Simulation summary

a-Si3N4 slab terminated by NH2 (4.3 nm⁻²) and NH (4.3 nm⁻²), tricarbonyl(trimethylenemethane)ruthenium adsorbed on a full inhibitor layer of pivalic acid (bound by tBuCOOH + NH2* → C5H9O2* + NH3; 3.4 per nm²), 1.16 nm² cell by r2SCAN+rVV10 (remark: not checked against measurements; one patch of a glass that a learned potential made; the slab has a lower form) → molecular ΔE_ads (negative for binding) -0.43 eV
H-passivated Ge(100)-2×1 with each dimer atom bonded to one H, reaction PCl3 → PCl2* + Cl*, 1.28 nm² cell, gas at 10 Pa by transition-state theory on r2SCAN+rVV10 (remark: this method missed its lab check on sticking probabilities; a structure isn't fully relaxed; an approximate top, which may be no true saddle; other bonds change too; the saddle may be that of another motion) → log₁₀ of the Arrhenius prefactor for the surface reaction starting from the adsorbed state, in s⁻¹, at 250 °C 12.1, log10 of the first-order rate constant for reaction of the adsorbed species, in s⁻¹, at 250 °C -1.0
amorphous SiO2 with 4.1 OH per nm², reaction O-H* + Ru(EtCp)2 → O-Ru(EtCp)* + EtCpH (Ru(EtCp)2 = bis(ethylcyclopentadienyl)ruthenium) at a full inhibitor layer of phenol (bound by phenol + OH* → C6H5O* + H2O; 4.1 per nm²), less one molecule per cell,, 1.45 nm² cell, gas at 10 Pa by transition-state theory on r2SCAN+rVV10 (remark: not checked against measurements; from a constrained structure, not a true saddle; one patch of a glass that a learned potential made; the slab has a lower form; with estimated vibrations) → log₁₀ of the Arrhenius prefactor for the surface reaction starting from the adsorbed state, in s⁻¹, at 250 °C 11.1, log10 of the first-order rate constant for reaction of the adsorbed species, in s⁻¹, at 250 °C -47.6
a-HfO2 (6.7 OH/nm²), reaction O-H* + Hf(OiPr)4 → O-Hf(OiPr)3* + iPrOH (Hf(OiPr)4 = tetraisopropoxohafnium) at a full inhibitor layer of bis(dimethylamino)dimethylsilane (bound by SiMe2(NMe2)2 + H* → SiC4H12N* + C2H7N; 1.7 per nm²), 1.19 nm² cell, gas at 10 Pa by transition-state theory on ωB97M-V//r2SCAN+rVV10 (remark: not checked against measurements; a surface atom is drawn up, over an unknown barrier; crowded by its periodic images; from a constrained structure, not a true saddle; one patch of a glass that a learned potential made; the top may be a constrained point on the way into the layer; with estimated vibrations) → log₁₀ of the net reaction rate per surface site (s⁻¹) at 150 °C, side reactions ignored -8.0, log₁₀ of the net reaction rate per surface site (s⁻¹) at 250 °C, side reactions ignored -7.4, log₁₀ of the net reaction rate per surface site (s⁻¹) at 350 °C, side reactions ignored -7.0
bare ruthenium(0001), reaction [C4H9S]* + TiBr4 → Br* + [C4H9S]TiBr3 at a full inhibitor layer of butanethiol (bound by BuSH → C4H9S* + ½ H2; 5.7 per nm²), less one molecule per cell,, 1.57 nm² cell by optB88-vdW//r2SCAN+rVV10 (remark: not checked against measurements; from a constrained structure, not a true saddle; the products lie above the transition state; the top may be a constrained point on the way into the layer) → transition-state energy relative to the separated reactants -0.20 eV
bare (100) face of TiN, MoO2Cl2 adsorbed on a full inhibitor layer of butylamine (bound by BuNH2 → C4H10N* + ½ H2; 5.6 per nm²), less one molecule per cell,, 1.78 nm² cell by r2SCAN+rVV10 (remark: not checked against measurements) → molecular ΔE_ads (negative for binding) -4.92 eV
H-passivated Si(100)-2×1 with each dimer atom bonded to one H, reaction MoO2Cl2 → MoOCl2* + O*, 1.18 nm² cell, gas at 10 Pa by transition-state theory on optB88-vdW//r2SCAN+rVV10 (remark: r2SCAN+rVV10 missed its lab check on sticking probabilities; a lower, reacted state exists; a spin crossing wasn't calculated; a structure isn't fully relaxed; the path was followed in a higher electronic state; with estimated vibrations) → log10 of the first-order rate constant for reaction of the adsorbed species, in s⁻¹, at 250 °C 1.7
wurtzite-structure (B4) CoO(0001) with 5.7 bridging OH per nm², standing in for the native oxide of cobalt, reaction MoO2Br2 → MoO2Br* + Br* (with one of the surface's O pulled off it and onto the Mo in the product's settled form), 1.40 nm² cell by r2SCAN+rVV10 (remark: this method missed its lab check on barriers; a lower path may exist; an unconfirmed saddle; includes a rearrangement of the surface) → surface reaction barrier starting from the adsorbed state 1.06 eV
bare Cu(111), reaction Ru(dmpd)2 → Ru(dmpd)* + dmpd* (Ru(dmpd)2 = bis(2,4-dimethylpentadienyl)ruthenium) at a full inhibitor layer of aniline (bound by aniline → C6H6N* + ½ H2; 5.4 per nm²), less one molecule per cell,, 1.48 nm² cell by optB88-vdW//r2SCAN+rVV10 (remark: not checked against measurements; a surface atom is drawn up, over an unknown barrier; from a constrained structure, not a true saddle; the inhibitors move aside, over an unknown barrier) → transition-state energy relative to the separated reactants 2.49 eV, surface reaction barrier starting from the adsorbed state 3.25 eV, transition-state destabilization by the inhibitor (positive if raised), inhibited minus uninhibited surface at their respective best sites 1.73 eV
bare W(110), MoCl5 adsorbed on a full inhibitor layer of octylphosphonic acid (bound by OctPO3H2 → PC8H18O3* + ½ H2; 5.4 per nm²), less one molecule per cell,, 1.48 nm² cell by optB88-vdW//r2SCAN+rVV10 (remark: not checked against measurements; includes a rearrangement of the surface; the adsorbed precursor is ionized, so this holds only at about one per cell; the reference layer relaxed to a lower form) → molecular ΔE_ads (negative for binding) -1.62 eV
amorphous MoO3 with 4.1 OH per nm² (a model of molybdenum's native oxide), carrying the product of O-H* + MoO2Br2 → O-MoO2Br* + HBr, reaction MoO2Br* + H2 → MoHO2* + HBr, 1.46 nm² cell by optB88-vdW//r2SCAN+rVV10 (remark: not checked against measurements; one patch of a glass that a learned potential made; the precursor's own reaction is doubtful) → surface reaction barrier starting from the adsorbed state 1.37 eV, transition-state energy relative to the separated reactants 1.27 eV, final-state energy with products adsorbed, relative to reactants at infinite separation 1.01 eV, reaction energy from the separated reactants to the separated products 1.40 eV, reaction energy between isolated reactants and isolated products, surface annealed 1.23 eV, product desorption energy 0.39 eV
amorphous WO3 with 4.1 OH per nm² (a model of tungsten's native oxide), carrying the product of O-H* + Ru(dmbd)(CO)3 → O-Ru(CO)3(dmbd·H)*, reaction Ru(CO)3(dmbd·H)* + H2 → Ru(CO)2(dmbd·H)(H2)* + CO, 1.46 nm² cell, gas at 10 Pa by transition-state theory on optB88-vdW//r2SCAN+rVV10 (remark: not checked against measurements; one patch of a glass that a learned potential made; the ligand could probably leave far faster unaided; the saddle may be that of another motion; with estimated vibrations) → log₁₀ of the net reaction rate per surface site (s⁻¹) at 150 °C, side reactions ignored -8.4, log₁₀ of the net reaction rate per surface site (s⁻¹) at 250 °C, side reactions ignored -5.6, log₁₀ of the net reaction rate per surface site (s⁻¹) at 350 °C, side reactions ignored -3.8, log₁₀ of the net reaction rate per surface site (s⁻¹) at 450 °C, side reactions ignored -2.4
bare (010) surface plane of NiSi (Pnma indexing, shortest cell edge along b), reaction MoF6 → MoF5* + F*, 1.13 nm² cell by r2SCAN+rVV10 (remark: not checked against measurements; the slab has a lower form) → final-state energy with products adsorbed, relative to reactants at infinite separation -3.73 eV
hydroxylated monoclinic ZrO2(-111), with 4.5 bridging OH per nm², carrying the product of O-H* + Mo(MeCp)(CO)2(NO) → O-Mo(CO)2(NO)* + MeCpH, reaction Mo(CO)2(NO)* + H2 → Mo(CO)(NO)(H2)* + CO (with further changes of bonds, with the co-reactant's H-H bond parted), 1.33 nm² cell by ωB97M-V//r2SCAN+rVV10 (remark: not checked against measurements; the reference surface relaxed to a lower form) → surface reaction barrier starting from the adsorbed state 0.74 eV, transition-state energy relative to the separated reactants 0.66 eV, final-state energy with products adsorbed, relative to reactants at infinite separation 0.58 eV
bare Ru(0001) against amorphous Al2O3 having 7.2 F·nm⁻², initial uptake of bis(ethylcyclopentadienyl)ruthenium with no inhibitor, precursor at 10 Pa by transition-state theory on optB88-vdW//r2SCAN+rVV10 (no better than guessing on published processes) (remark: r2SCAN+rVV10 missed its lab check on sticking probabilities; first steps on ideal surfaces, not a film's selectivity; one patch of a glass that a learned potential made; the limits are for a further step that takes 1 s or no time; the slab has a lower form; this approach missed its lab check on selectivity; uptake on Ru(0001) may be too high; uptake on fluorinated Al2O3 may be too low) → lower limit of log10 of the uptake rate on Ru(0001) over that on fluorinated Al2O3 at 150 °C 0.0, lower limit of log10 of the uptake rate on Ru(0001) over that on fluorinated Al2O3 at 250 °C 24.1, lower limit of log10 of the uptake rate on Ru(0001) over that on fluorinated Al2O3 at 350 °C 21.0, upper bound of lg(r(Ru(0001))/r(F-terminated Al2O3)) at T = 150 °C 37.8, upper bound of lg(r(Ru(0001))/r(F-terminated Al2O3)) at T = 250 °C 34.0, upper bound of lg(r(Ru(0001))/r(F-terminated Al2O3)) at T = 350 °C 31.4
a-Al2O3 (7.2 OH/nm²), reaction O-H* + GaCl3 → O-GaCl2* + HCl at a full inhibitor layer of (dimethylamino)trimethylsilane (bound by SiMe3(NMe2) + H* → SiC3H9* + C2H7N; 2.7 per nm²), 1.11 nm² cell, gas at 10 Pa by transition-state theory on ωB97M-V//r2SCAN+rVV10 (remark: not checked against measurements; one patch of a glass that a learned potential made; the slab has a lower form; with estimated vibrations) → log10 of the reverse rate constant in s⁻¹ at 250 °C 8.4, Arrhenius desorption energy E_des of the gaseous product, T = 250 °C 0.24 eV, lg(k_des/s⁻¹) for gaseous product desorption, T = 250 °C 12.6
amorphous Ta2O5 with 4.7 OH per nm², reaction MoCl5 → MoCl4* + Cl* at a full inhibitor layer of aniline (bound by aniline + OH* → C6H6N* + H2O; 3.9 per nm²), 1.27 nm² cell, gas at 10 Pa by transition-state theory on HSE06-D3(BJ)//r2SCAN+rVV10 (remark: not checked against measurements; from a constrained structure, not a true saddle; its electronic state is in doubt; one patch of a glass that a learned potential made; the adsorbed precursor is ionized, so this holds only at about one per cell; the constraint may raise the top; the slab has a lower form; with estimated vibrations) → log10 of the first-order rate constant for reaction of the adsorbed species, in s⁻¹, at 400 °C -2.5
bare rhodium(111), reaction HfCl4 → HfCl3* + Cl* at a full inhibitor layer of (dimethylamino)trimethylsilane (bound by SiMe3(NMe2) → SiC5H14N* + ½ H2; 2.0 per nm²), 0.99 nm² cell by rev-vdW-DF2//r2SCAN+rVV10 (remark: not checked against measurements; from a constrained structure, not a true saddle; its electronic state is in doubt; r2SCAN+rVV10's magnetism here may be an artefact; the inhibitors move aside, over an unknown barrier; the top may be a constrained point on the way into the layer) → transition-state energy relative to the separated reactants 0.09 eV, transition-state destabilization by the inhibitor (positive if raised), inhibited minus uninhibited surface at their respective best sites 2.03 eV
Si0.5Ge0.5(100), with OH on each dimer's Si and H on its Ge, on alternate sides of the row, reaction Ge-H* + Ru(tmm)(CO)3 → Ge-Ru(CO)3(tmm·H)* (Ru(tmm)(CO)3 = tricarbonyl(trimethylenemethane)ruthenium) at a full inhibitor layer of (dimethylamino)trimethylsilane (bound by SiMe3(NMe2) + H* → SiC3H9* + C2H7N; 3.3 per nm²), 1.22 nm² cell by HSE06-D3(BJ)//r2SCAN+rVV10 (remark: not checked against measurements; a structure isn't fully relaxed; from a constrained structure, not a true saddle; one random arrangement of the alloy) → transition-state energy relative to the separated reactants 4.08 eV, surface reaction barrier starting from the adsorbed state 4.56 eV, transition-state destabilization by the inhibitor (positive if raised), inhibited minus uninhibited surface at their respective best sites 3.16 eV
bare (100) face of TiC, reaction Ru(dmbd)(CO)3 → Ru(dmbd)(CO)2* + CO* (Ru(dmbd)(CO)3 = tricarbonyl(2,3-dimethylbutadiene)ruthenium), 1.21 nm² cell by optB88-vdW//r2SCAN+rVV10 (remark: r2SCAN+rVV10 missed its lab check on barriers) → surface reaction barrier starting from the adsorbed state 0.92 eV, transition-state energy relative to the separated reactants -0.90 eV
uncovered cubic TaN(100) in a distorted form, bis(ethylbenzene)molybdenum adsorbed, 1.54 nm² cell by RPBE//r2SCAN+rVV10 (remark: not checked against measurements; a structure isn't fully relaxed; its electronic state is in doubt; the adsorbed molecule has a nearly broken bond; the ideal slab's distortion is peculiar to this cell) → molecular ΔE_ads (negative for binding) 1.28 eV
bare C54 TiSi2(001) surface, reaction Hf(MeCp)2Me2 → Hf(MeCp)2Me* + Me* (Hf(MeCp)2Me2 = dimethylbis(methylcyclopentadienyl)hafnium), 1.57 nm² cell by r2SCAN+rVV10 (remark: not checked against measurements; other bonds change too; the slab has a lower form) → final-state energy with products adsorbed, relative to reactants at infinite separation -1.97 eV
bare cobalt(0001), reaction MoCl5 → MoCl5* (between the inhibitors) at a full inhibitor layer of butylphosphonic acid (bound by BuPO3H2 → PC4H10O3* + ½ H2; 5.4 per nm²), less one molecule per cell,, 1.47 nm² cell by rev-vdW-DF2//r2SCAN+rVV10 (remark: not checked against measurements; the inhibitors move aside, over an unknown barrier) → final-state energy with products adsorbed, relative to reactants at infinite separation -0.86 eV
AlN(0001), with NH2 on three in four of the top Al atoms and NH3 on the rest, carrying the product of Mo(PhEt)2 → Mo(PhEt)* + PhEt, reaction Mo(PhEt)* + H2 → MoH(PhEt·H)*, 1.00 nm² cell, gas at 10 Pa by transition-state theory on HSE06-D3(BJ)//r2SCAN+rVV10 (remark: not checked against measurements; a higher saddle may lie on the way; a lower path may exist; its electronic state is in doubt; the adsorbed and transition states count from slightly different forms of the surface; the polar slab has an unscreened field; the precursor's own reaction is doubtful; the reference surface relaxed to a lower form; with estimated vibrations) → log10 of the first-order rate constant for reaction of the adsorbed species, in s⁻¹, at 250 °C 2.9